Computed values

HSEsol+SOC run on AuAsO4 [I-4, no. 82] finished: calculated smallest direct gap = 3.833 eV